Computed values

| Crystal | Symmetry | Case | Functional | Remark | Result |
|---|---|---|---|---|---|
| V_O + 2 H near the a-HfO₂/a-InGaZnO₄ interface | - | within non-crystalline HfO₂, 0.0 Å from interface no. 1 | TASK | one site in one model; a metastable level in HSE06; the glass itself may hold the carrier; the passivant doesn't stay bonded at the defect; the defect moves or rebonds away from this site; includes a wider rearrangement of the stack; the same calculation in HSE06 missed its lab check | transition level above valence band of amorphous InGaZnO4 (+3/+2) 2.21 eV |
| amorphous In-Ga-Zn oxide (In:Ga:Zn = 1:1:2) | - | Ga atom (with a share of the trapped electrons; neighbours O at 1.87, 1.88 and 1.89 Å; nearest metal Ga at 2.55 Å; 1.83 Å from the defect) at an O vacancy (charge 0; the missing O was bonded to 2 Ga and 1 Zn; nearest metals Ga at 1.5 Å, Ga at 1.8 Å, Ga at 3.2 Å, Zn at 3.3 Å and Zn at 3.4 Å) | LAK on r²SCAN geometries | such values missed their lab check; a learned potential made the glass; includes a lasting rearrangement of the glass | quadrupole coupling C_Q of ⁷¹Ga 12.8 MHz; field-gradient asymmetry η 0.43 |
| gas-phase reaction Ta(SiH₃)F₄⁻ → Ta(SiH₃)F₃⁻ + F | - | - | ωB97M-V//ωB97X-D3(BJ) | not checked against measurements | dissociation energy at 0 K 6.01 eV |
| interstitial N in a stack of orthorhombic Hf0.5Zr0.5O2 between TiN(111) electrodes | - | 1.4 Å from the electrode's outer plane at interface 1, 6.3×10¹³ per cm² | r2SCAN meta-GGA | one site in one model; not checked against measurements | formation energy at the electrode's Fermi level (against N2 molecules) -3.99 eV |
| amorphous InGaZnO4 of low density (5.53 g/cm³) | - | O atom (neighbours Zn at 1.95 Å (which has 4 O), Zn at 2.11 Å (4 O), In at 2.11 Å (6 O), In at 2.13 Å (5 O); 2.34 Å from the defect) at interstitial H (charge -1; as H on metal; nearest metals Zn at 1.6 Å, Zn at 1.7 Å, Zn at 2.9 Å, Zn at 3.1 Å and In at 3.3 Å) | HSE06 ΔSCF on r²SCAN geometries | not checked against measurements; a learned potential made the glass; usually not the lowest form at this charge; without the cell's charged background, about 0.2 eV higher per unit of positive charge | core-level O 1s binding-energy shift (relative to its element's mean in the defect-free film) -0.30 eV |
| 4H-carborundum | P6₃mc | Fe substituting for Si, 4H polytype, charge -1, spin 5/2, on the hexagonal site of Si, about C3v symmetry, nucleus: C with 4 Si at 1.88 to 1.89 Å, 4.76 Å from the atom with the most spin, mean of 3 alike | PBEsol on HSE06 geometries | - | isotropic ¹³C hyperfine coupling a 2.46 MHz; axial ¹³C hyperfine coupling b (A∥ = a + 2b) 0.51 MHz; net spin on the atom (in its Voronoi cell) 0.019 electrons |
| AlCp adsorbed on Al/Sc-terminated Al3Sc(111) | - | - | detailed balance with unit sticking on rev-vdW-DF2 | this method missed its lab check on binding energies | log10 of the desorption rate constant in s⁻¹ (200 °C) -1.5; log10 of the desorption rate constant in s⁻¹ (300 °C) 1.5; log10 of the desorption rate constant in s⁻¹ (400 °C) 3.5 |
| a-SiO₂ functionalized with OH at 4.1 groups/nm² | - | surface Si atom (bonded to 4 O, and to C of the adsorbate; 1.4 Å below the adsorbate-free surface's top heavy atom) beside intact adsorbed 1,3-dimethylimidazol-2-ylidene, 0.69 nm⁻² coverage | HSE06 ΔSCF on r²SCAN+rVV10 geometries | its lab check passed, but had no case like this; one small patch, and a learned potential made the glass; the surface is metastable, as it has a lower form; at best metastable, as a reacted form is lower | core-level Si 2p3/2 binding energy (from the vacuum level of the adsorbate-free surface, calibrated to one measured line) 108.51 eV; core-level Si 2p3/2 binding-energy shift (relative to the substrate's own line) -0.41 eV |